Computed values

With HSE06@PBE, we obtain for a two-dimensional crystal of HfZrS4 [P2/m, No. 10] (number of layers: 3) an electron affinity χ of 4.96 eV.
Calculations on a two-dimensional crystal of SnGe2Sb6Te12 with DFT-PBE yield an electron affinity χ of 4.23 eV.
With DFT-PBEsol, we obtain for a (0 1 0)-oriented GaAlS3 surface [Cc, No. 9] (9.6 Å thick film) an electron affinity χ of 4.31 eV.
Calculations on a sheet of GeSSe [P3m1] (1 layer) with DFT-HSE06 (remark: doubtful) yield an electron affinity χ of 5.32 eV.
With DFT-PBE, we obtain for the (11-20) surface of Pb2SSe [R-3m] (8.6 Å film) an electron affinity χ of 3.43 eV.
Calculations on a (11-20)-oriented MgCdTe2 surface [R3m, No. 160] (4.6 Å thick film) with DFT-PBEsol yield an electron affinity χ of 3.29 eV.
Calculations on a (1 1 0)-oriented PbSnTe2 surface [P4/mmm, No. 123] (19.4 Å thick film) with HSE06@PBE yield an electron affinity χ of 3.42 eV.
Calculations on a (1 0 0)-oriented SnSiO4 surface [I-4, No. 82] (8.0 Å thick film) with DFT (LDA) yield an electron affinity χ of 5.93 eV.